Calculated properties

We ran GGA-PBEsol on the (001) surface plane of orthorhombic LaO₃ (Cmcm, no. 63) (8.3-Å-thick slab) and found that its electron affinity is 3.67 eV.

When the (100) surface plane of orthorhombic Sc₂Se (Pnma, no. 62) (14.4-Å-thick slab) is calculated with DFT-LDA (remark: doubtful: it includes the strain energy of another functional's geometry), the surface formation energy is 1.13 J/m2.